- AuPt₂Fe, (11-20)-oriented film, ~8 Å thick, outermost Au replaced by Ag: DFT-LDA density of states within about 0.2 eV of the Fermi level 0.787 states/eV per atom, spin polarisation near the Fermi level -36.33 %, largest spin moment on one atom 3.115 μB
- Ag₆Y₂Ca (P6/mmm), (10-10) facet, 21.0 Å thick: DFT (r2SCAN) density of states within about 0.2 eV of the Fermi level 0.649 states/eV per atom
- Ru₂TiSi, (110)-oriented film, with a thickness of about 15 Å: vdW-DF3-opt2 density of states within about 0.2 eV of the Fermi level 0.304 states/eV per atom
- Bi2AsSe (R-3m): r²SCAN+D3(BJ)+SOC density of states within about 0.2 eV of the Fermi level 0.435 states/eV per atom, mean Fermi velocity 8.270 10⁵ m/s
- SnCuAg₂Se₄ (I-4): DFT (PBEsol) density of states within about 0.2 eV of the Fermi level 0.560 states/eV per atom, shear modulus (Hill average) 13.42 GPa, Young's modulus (Hill average) 37.52 GPa, elastic constant C11 72.06 GPa, elastic constant C12 57.63 GPa, elastic constant C13 55.52 GPa
- W₂Ti₂C₃ (C2/m), (110) facet, 8.7 Å thick: DFT (r2SCAN) density of states within about 0.2 eV of the Fermi level 0.485 states/eV per atom
- Cr₂Sc₂CSi₂ (C2/m): DFT (r2SCAN) density of states within about 0.2 eV of the Fermi level 0.338 states/eV per atom, shear modulus (Hill average) 87.27 GPa, Young's modulus (Hill average) 220.6 GPa, Poisson's ratio (Hill average) 0.264, longitudinal speed of sound in a polycrystal 7.878 km/s, transverse speed of sound in a polycrystal 4.460 km/s
- AlW₄Nb₅ (P4/mmm), (101) facet, 9.5 Å thick: DFT (PBEsol) density of states within about 0.2 eV of the Fermi level 0.878 states/eV per atom
- AlCo₂Ru (Fm-3m), (110) facet, 4.1 Å thick: hybrid DFT (HSE06) density of states within about 0.2 eV of the Fermi level 0.566 states/eV per atom, spin polarisation near the Fermi level -32.75 %, largest spin moment on one atom 2.012 μB
- Y₃Se₂ (R-3m): DFT (r2SCAN) density of states within about 0.2 eV of the Fermi level 0.831 states/eV per atom
- NiIr₄ (I4/m), (100) facet, 14.9 Å thick: DFT (PBEsol) density of states within about 0.2 eV of the Fermi level 1.283 states/eV per atom
- RuMnLaP₂ (I-4m2): PBEsol+SOC density of states within about 0.2 eV of the Fermi level 0.607 states/eV per atom
- Sr2MgNiIn6 (P-3m1): DFT (PBEsol) density of states within about 0.2 eV of the Fermi level 0.541 states/eV per atom, shear modulus (Hill average) 21.94 GPa, Young's modulus (Hill average) 56.74 GPa, elastic constant C11 85.98 GPa, elastic constant C12 33.97 GPa, elastic constant C13 28.14 GPa
- YAuAgIn, (110) film, about 10 Å thick, with Cu for the outermost Ag: vdW-DF-C09 density of states within about 0.2 eV of the Fermi level 0.497 states/eV per atom
- AlTiSiN (P63mc), (10-10) surface, 12.3 Å film: DFT (PBEsol) (remark: doubtful: the cells may differ in a second way, such as a distortion that only some of them made, so their differences needn't come from the stated change) density of states within about 0.2 eV of the Fermi level 0.496 states/eV per atom
- NiPtO₂ (R-3m), (11-20) facet, 4.3 Å thick: hybrid DFT (HSE06) (remark: not the ground state) density of states within about 0.2 eV of the Fermi level 0.132 states/eV per atom, spin polarisation near the Fermi level 54.71 %, largest spin moment on one atom 1.546 μB
- Ge₆SiC (R3m): rev-vdW-DF2 density of states within about 0.2 eV of the Fermi level 0.064 states/eV per atom
- Al₂Au₃ (R-3m), (10-11) facet, 10.5 Å thick: DFT-LDA density of states within about 0.2 eV of the Fermi level 0.366 states/eV per atom
- Ni₂ZrGe₃ (I4/mmm), (101) facet, 7.7 Å thick: DFT (PBEsol) density of states within about 0.2 eV of the Fermi level 0.668 states/eV per atom
- RuNbZrC (P-6m2), (11-20) facet, 7.8 Å thick: DFT (r2SCAN) density of states within about 0.2 eV of the Fermi level 0.498 states/eV per atom
- ThCuAsO (P4/nmm), (100) surface, 7.9 Å film: DFT-LDA density of states within about 0.2 eV of the Fermi level 0.308 states/eV per atom
- WTa₄C₅, (100)-oriented film, ~14 Å thick ({211} of the parent cubic lattice), outermost Ta replaced by Hf: HISS density of states within about 0.2 eV of the Fermi level 0.235 states/eV per atom
- Ga₂BaSi₂ (Cmcm), (100) facet, 4.3 Å thick: DFT-LDA (remark: doubtful) density of states within about 0.2 eV of the Fermi level 0.575 states/eV per atom
- platinum (I4/mmm), (110) facet, 7.1 Å thick: hybrid DFT (HSE06) density of states within about 0.2 eV of the Fermi level 0.919 states/eV per atom
- Mo₅V₆Ti, (010)-oriented film, ~13 Å thick ({110} of the parent cubic lattice), outermost V replaced by Ta: DFT (PBEsol) density of states within about 0.2 eV of the Fermi level 1.028 states/eV per atom
- Bi₅InMg₆ (P-1), (010) facet, 13.1 Å thick: BEEF-vdW density of states within about 0.2 eV of the Fermi level 0.318 states/eV per atom
- Rh₃Cr (Pm-3m), (311) facet, 4.5 Å thick: PBEsol+SOC density of states within about 0.2 eV of the Fermi level 1.233 states/eV per atom, largest spin moment on one atom 1.025 μB, largest orbital moment on one atom, in size 0.016 μB
- Nb₂Zr₂CN₃ (R3m), (11-20) facet, 4.8 Å thick: DFT (r2SCAN) density of states within about 0.2 eV of the Fermi level 0.453 states/eV per atom
- MgRuGa (I4mm): DFT-LDA density of states within about 0.2 eV of the Fermi level 0.517 states/eV per atom, mean Fermi velocity 3.874 10⁵ m/s
- Al₃PtCo₂, (110)-oriented film, thickness t ≈ 8 Å (ordered-cell indices), Ru substitution at the outermost Al sites: hybrid DFT (HSE06) density of states within about 0.2 eV of the Fermi level 0.331 states/eV per atom, spin polarisation near the Fermi level -5.25 %, largest spin moment on one atom 2.008 μB
- CuAg₆ (R-3), (10-11) facet, 14.2 Å thick: r²SCAN+SOC density of states within about 0.2 eV of the Fermi level 0.291 states/eV per atom
- Pt₂Fe (I4/mmm), (001) facet, 11.3 Å thick: DFT (PBEsol) density of states within about 0.2 eV of the Fermi level 0.816 states/eV per atom, spin polarisation near the Fermi level -26.98 %, largest spin moment on one atom 3.047 μB